formula & symmetry & case & functional & remark & result \\
\hline
ruthenium metal (Ru) & P63/mmc, No. 194 & W substituting for Ru at the unstable stacking fault for 1/3[-12-10] slip on (10-10) & RPBE on r2SCAN geometries & not checked against measurements; the reference site may not be converged & E_seg at the site nearest the fault plane, negative for binding -0.197 eV \\
SiC & P63mc & Al on C's site at the triple Shockley stacking fault (5,3) on (0001), 4H polytype, Zhdanov numbers counted towards the Si face, charge -1 & HSE06 on r2SCAN geometries (VASP) & not checked against measurements; uncertain by about 0.01 eV from the potential step across the fault & energy change on moving the guest from a bulk cubic site on its lower-energy side of the polar fault to the site nearest the fault plane (negative if bound) 0.006 eV \\